Simulation summary

| compound | symmetry | case | functional | remark | result |
|---|---|---|---|---|---|
| theta-Al2O3 | C2/m | Mg on Al's site next to Si on Al's site, charge +1, spin 1/2, on the Al site with 4 O at a mean 1.77 Å and the Al site with 6 O at a mean 1.93 Å, about C1 symmetry, nucleus: Mg with 6 O at 1.98 to 2.12 Å, part of the defect, 2.12 Å from the atom with the most spin | r2SCAN on HSE06 geometries | HSE06, which gave the structure, may spread the hole too far; the isotropic part lacks core polarization | isotropic hyperfine constant a(²⁵Mg) 1.44 MHz; b(²⁵Mg) = (A∥ − a)/2 -0.14 MHz |
| Bi diffusion along the coincidence interface of Cu(111) with Si-terminated 3C-SiC(111) | - | matched at 13:9 surface cells, rotated by 13.9°, SiC strained by -1.4% and -1.4% | RPBE | the same calculation in r2SCAN missed its lab check; an idealized interface | migration energy of the substitutional bismuth–copper vacancy complex along [1̄01] 0.98 eV; migration energy of the substitutional bismuth–copper vacancy complex along [12̄1] 0.98 eV |
| B1 magnesium monoxide | - | complex formed by a boron-on-magnesium substitution and a sodium-on-magnesium substitution, charge -1, spin 1/2, about Cs symmetry, nucleus: O with 6 Mg at 2.05 to 2.12 Å, 4.2 Å from the atom with the most spin, mean of 2 alike | r2SCAN on HSE06 geometries | in a test radical the isotropic part was over 25% off the all-electron value | Fermi contact hyperfine coupling a_iso of ¹⁷O -8.39 MHz; uniaxial hyperfine constant b of the oxygen-17 nucleus (A∥ = a + 2b) -0.38 MHz |
| indium gallium oxide (amorphous, 1 In per 1 Ga) | - | O atom (neighbours In at 2.09 Å (which has 6 O), In at 2.18 Å (5 O), In at 2.23 Å (6 O); 3.17 Å from the defect) at an O vacancy holding one H (charge -1; as H on metal; the missing O was bonded to 2 In and 1 Ga; nearest metals Ga at 1.9 Å, In at 2.3 Å, In at 2.5 Å, In at 3.6 Å and Ga at 3.7 Å) | LAK ΔSCF on r2SCAN geometries | not checked against measurements; a learned potential made the glass; it may ionize in a larger cell; metals trap two of the electrons, and in HSE06 such forms are almost never as stable as charge +1; without the cell's charged background, about 0.2 eV higher per unit of positive charge | core-electron binding energy shift ΔCEBE of O 1s from the O mean in the defect-free film -1.35 eV |
| the aqueous cleavage of the Si-Si bond of Si(OH)3-Si(GeH3)3 (a cluster model of SiGe) by F⁻ | - | 3 further explicit waters, etchant at 1 mol/L, associative path | ωB97M-V/C-PCM//B3LYP-D4 | this method missed its lab check; the change with temperature is unreliable | decadic logarithm of the Eyring–Polanyi rate per bond in s⁻¹ at 80 °C with etchant at 1 mol dm⁻³ 5.1 |
| interstitial O near the interface of amorphous HfO2 on amorphous In3GaZn2O8 | - | 4.3 Å into the amorphous In3GaZn2O8 from interface 2, bonded to 1 In + 2 O at charge +2, bonded to 3 In + 1 Zn at charge -2, Fermi level at the VBM of amorphous In3GaZn2O8, against O2 molecules | r2SCAN meta-GGA | one site in one model; includes a wider rearrangement of the stack; not converged with the cell's size; not checked against measurements | E_f (q = -1) 1.58 eV; E_f (q = -2) 1.83 eV |
| Si(110):H (1 H per top Si) + 2.4 HF/nm² | - | recoil ejection of H from the surface, PKA: H with 1 H–Si bond to the surface, depth from topmost atom: 0.70 Å, direction: outward normal, cell: 1.25 nm², temperature: 0 K | r2SCAN meta-GGA | - | interatomic distance in the H–Si bond to the surface before momentum transfer 1.49 angstrom; q_Bader of the kicked H (before the kick) -0.61 e |
| CH₃OH* → CH₃O* + H* on EtCp-precovered Ru(101̄5) (1.8 EtCp/nm²) | - | in-plane cell area 1.69 nm² | r2SCAN+rVV10//rev-vdW-DF2 | the same calculation in rev-vdW-DF2 missed its lab check on clean surfaces' barriers; any barrier to entering the layer is left out | apparent activation energy relative to the gas-phase reactant -0.41 eV |
| hydroxylated m-ZrO₂(1̄11) surface with 4.5 nm⁻² of bridging OH | - | reaction O-H* + AlMe2(OiPr) → O-AlMe(OiPr)* + CH4 (first ligand exchange), in-plane supercell area of 1.33 nm² | r2SCAN+rVV10 | - | post-reaction bond distance R(Al-O) of the newly formed bond 1.74 angstrom |
| cubic yttrium sesquioxide | - | complex formed by a nitrogen-on-oxygen substitution and an oxygen vacancy defect, charge +2, spin 1/2, about C1 symmetry, nucleus: Y with 5 O at 2.22 to 2.34 Å and 1 N at 2.39 Å, 2.39 Å from the atom with the most spin | PBEsol on HSE06 geometries | the isotropic part lacks core polarization | isotropic HFCC of ⁸⁹Y 5.03 MHz; anisotropic ⁸⁹Y hyperfine parameter b (A∥ = a + 2b) -0.64 MHz |
| Al-site Ni at the [11̄0] symmetric tilt Σ3 (112) grain boundary in CsCl-type IrAl | - | substitutional at the most open Al site, one solute per 0.88 nm² | r2SCAN meta-GGA | not checked against measurements | ΔE_seg from a substitutional site in bulk IrAl (negative = attractive) 0.51 eV |
| MoOCl₄* → MoOCl₃* + Cl* on Mo(110) precovered with 14.3 Al/nm² | - | in-plane cell area 1.12 nm² | rev-vdW-DF2 | this method missed its lab check on clean surfaces' barriers | apparent activation energy relative to the gas-phase reactant -3.99 eV |
| indium zinc oxide (amorphous, 1 In per 5 Zn) | - | O atom (bonded to 1 In and 3 Zn; 3.93 Å from the defect) at interstitial H (charge +1; as a hydroxyl; nearest metals Zn at 2.2 Å, Zn at 2.3 Å, Zn at 2.4 Å, Zn at 2.5 Å and Zn at 2.6 Å) | r2SCAN meta-GGA | such values missed their lab check; a learned potential made the glass | ¹⁷O QCC (C_Q) 0.47 MHz; electric field gradient asymmetry parameter 0.36 |
| TaN | P-6m2 | S migration by the interstitial mechanism, at rest S takes a site of N and pushes that atom out, in the fastest direction, within the (001) plane, under 1 bar each of H2S and H2, as if the solution stayed dilute and no compound formed | PBEsol + harmonic transition-state theory on rescaled r2SCAN geometries and vibrations | not checked against measurements; the small cell strains the interstitial, raising its energy; the small cell strains the saddle, raising its energy; a lower path may have been missed | log₁₀[Φ/(atoms m⁻¹ s⁻¹)] at 100 °C -132.6; log₁₀[Φ/(atoms m⁻¹ s⁻¹)] at 400 °C -64.8; log₁₀[Φ/(atoms m⁻¹ s⁻¹)] at 800 °C -33.3 |
| oxygen vacancy (V_O) in amorphous gallium zinc oxide with Ga:Zn = 5:1 | - | independent structural model 5 with 174 atoms | HSE06 + transition-state theory with r2SCAN prefactors | a learned potential made the glass; not checked against measurements; corrected for the glass's own relaxation | effective activation energy of defect diffusion, charge state +2, 100 to 400 °C 1.34 eV; log10 of the diffusion pre-exponential factor D0 in cm²/s, charge state +2, 100 to 400 °C -2.1 |
| monoclinic gallium sesquioxide | - | complex formed by a sulfur-on-oxygen substitution and a gallium vacancy defect, Ga site with 4 O neighbours at a mean 1.84 Å and O site with 3 Ga neighbours at a mean 1.91 Å, magnetic moment 1 μ_B at q = -2 and 0 μ_B at q = -3 | HISS | one charge is never the lowest (negative U); the host also self-traps holes; such values missed their lab check | emission FWHM at 0 K for hole capture in charge state -3 0.52 eV |